Within binary-encounter-Bethe (BEB) theory on Hartree-Fock orbitals with an ωB97M-V threshold, gaseous SF2 (name: sulfur difluoride) (remark: not checked against measurements) is found to have an electron-impact TICS at 12 eV of 0.207 Å², an electron-impact TICS at 15 eV of 0.549 Å², an electron-impact TICS at 20 eV of 1.12 Å², an electron-impact TICS at 30 eV of 2.56 Å², an electron-impact TICS at 50 eV of 4.09 Å² and an electron-impact TICS at 70 eV of 4.67 Å².
gaseous CaCl2 (name: calcium dichloride) was studied in binary-encounter-Bethe (BEB) theory on Hartree-Fock orbitals with an ωB97M-V threshold (remark: not checked against measurements), where its electron-impact TICS at 12 eV equals 0.396 Å², its electron-impact TICS at 15 eV equals 2.39 Å², its electron-impact TICS at 20 eV equals 5.13 Å², its electron-impact TICS at 30 eV equals 8.12 Å², its electron-impact TICS at 50 eV equals 10.1 Å² and its electron-impact TICS at 70 eV equals 10.1 Å².
gaseous ZrCl4(thf) (name: tetrachloro(tetrahydrofuran)zirconium) was studied in binary-encounter-Bethe (BEB) theory on Hartree-Fock orbitals with an ωB97M-V threshold (remark: not checked against measurements; Hartree-Fock's electronic state may differ from DFT's), where its electron-impact TICS at 12 eV equals 0.296 Å², its electron-impact TICS at 15 eV equals 2.61 Å², its electron-impact TICS at 20 eV equals 8.61 Å², its electron-impact TICS at 30 eV equals 17.1 Å², its electron-impact TICS at 50 eV equals 24.5 Å² and its electron-impact TICS at 70 eV equals 26.2 Å².
gaseous InCl2(OMe) (name: dichloro(methoxo)indium) was studied in binary-encounter-Bethe (BEB) theory on Hartree-Fock orbitals with an ωB97M-V threshold (remark: not checked against measurements), where its electron-impact TICS at 12 eV equals 0.301 Å², its electron-impact TICS at 15 eV equals 1.66 Å², its electron-impact TICS at 20 eV equals 4.76 Å², its electron-impact TICS at 30 eV equals 9.04 Å², its electron-impact TICS at 50 eV equals 12.9 Å² and its electron-impact TICS at 70 eV equals 13.9 Å².